## AuAsTe [C2/m], (100) surface, 5.7 Å film
DFT (r2SCAN) results
E_surf: 0.23 J m-2

## KLiTe2Zn (100) surface [C2/m], 12.0 Å film
SevenNet-0 (machine-learned potential) results
E_surf: 0.23 J m-2

## ordered YGa0.2Al0.8 (110) surface [P4/mmm], 5.0 Å film
MACE-MPA-0 (machine-learned potential) results
E_surf: 1.04 J m-2

## Cr3Ge2V3 (10-10) surface [R32], 3.8 Å film
DFT (r2SCAN) results
E_surf: 2.53 J m-2

## ordered Hg0.25Zn0.75S0.25Se0.75 (010) surface [Cm], 6.0 Å film
hybrid DFT (HSE06) results
E_surf: 0.34 J m-2

## CoIr2Ru (100) surface [I4/mmm], 5.6 Å film
MACE-MPA-0 (machine-learned potential) results
E_surf: 2.76 J m-2

## Cd2OS (110) surface [I-42d], 5.8 Å film
vdW-DF3-opt1 results
remark: doubtful: it includes the strain energy of another functional's geometry
E_surf: 0.67 J m-2

## Rh5RuY6 (010) surface [Cmmm], 21.5 Å film
DFT (r2SCAN) results
E_surf: 1.45 J m-2

## Mg3IrCu [Cmcm], (100) surface, 4.4 Å film
DFT-PBEsol results
E_surf: 1.07 J m-2

## O4SnSr2 (110) surface [Cmce], 10.4 Å film
DFT (r2SCAN) results
E_surf: 1.35 J m-2

## wolframite-type GaNbO4 (010) surface, 11.1 Å film
SevenNet-l3i5 (machine-learned potential) results
E_surf: 0.94 J m-2

## YTaO4 [I41md], (100) surface, 10.4 Å film
SevenNet-0 (machine-learned potential) results
E_surf: 0.72 J m-2

## YRh2B2C [I4/mmm], (100) surface, 9.4 Å film
TM results
remark: doubtful: it includes the strain energy of another functional's geometry
E_surf: 2.26 J m-2

## MoN2WZr (010) surface [Cc], 7.8 Å film
PET-MAD-S 1.6 (machine-learned potential) results
E_surf: 2.56 J m-2

## ordered InGaS2.5Se0.5 (100) surface [C2], 4.6 Å film
DFT-PBEsol results
E_surf: 0.34 J m-2

## PdGa3 [Cmcm], (100) surface, 8.5 Å film
hybrid DFT (HSE06) results
remark: doubtful: it includes the strain energy of another functional's geometry
E_surf: 0.89 J m-2

## MoSiV2 (110) surface [Ama2], 3.8 Å film
DFT-PBEsol results
E_surf: 2.90 J m-2

## BiIn5 (10-10) surface [R32], 6.6 Å film
r2SCAN+SOC results
remark: doubtful: it includes the strain energy of another functional's geometry
E_surf: 0.28 J m-2

## trigonal H6K2Si (11-20) surface, 5.3 Å film
DFT (r2SCAN) results
E_surf: 0.43 J m-2

## AgPdSn4 (101) surface [P4/mmm], 7.6 Å film
DFT (r2SCAN) results
E_surf: 0.46 J m-2

## BNi3 (100) surface [Cmcm], 4.1 Å film
DFT-PBEsol results
E_surf: 2.95 J m-2

## Co4Pt3Rh (010) surface [C2/m], 5.3 Å film
MACE-MPA-0 (machine-learned potential) results
E_surf: 2.12 J m-2

## ordered Hf0.8Ti0.2Zn (110) surface [P4/mmm], 9.1 Å film
DFT (r2SCAN) results
E_surf: 1.96 J m-2

## C3N2Ti8 (110) surface [C2/m], 5.1 Å film
DFT (r2SCAN) results
E_surf: 2.51 J m-2

## HfIrSn (110) surface [F-43m], 4.5 Å film
mBEEF results
remark: doubtful: it includes the strain energy of another functional's geometry
E_surf: 1.68 J m-2

## AgInSn3 (001) surface [C2/m], 17.4 Å film
HISS results
remark: doubtful: it includes the strain energy of another functional's geometry
E_surf: 0.54 J m-2

## BiPSc2 (11-20) surface [R3m], 7.4 Å film
PET-OMAD-S (machine-learned potential) results
E_surf: 1.20 J m-2

## perovskite CoF3Na (001) surface, 10.7 Å film
HISS results
remark: not the ground state; doubtful: it includes the strain energy of another functional's geometry
E_surf: 0.57 J m-2

## Au2Pd2V (110) surface [I4/mmm], 7.8 Å film
hybrid DFT (HSE06) results
remark: doubtful: it includes the strain energy of another functional's geometry
E_surf: 1.34 J m-2

## Al2BaSn2 (100) surface [I4/mmm], 9.3 Å film
DFT (r2SCAN) results
remark: doubtful: it includes the strain energy of another functional's geometry
E_surf: 0.52 J m-2

## MoRu2Ti3 (101) surface [P4/mmm], 11.6 Å film
BLYP results
remark: doubtful: it includes the strain energy of another functional's geometry
E_surf: 2.16 J m-2

## NbPSc (110) surface [Pnma], 9.4 Å film
DFT (r2SCAN) results
remark: doubtful: it includes the strain energy of another functional's geometry
E_surf: 2.02 J m-2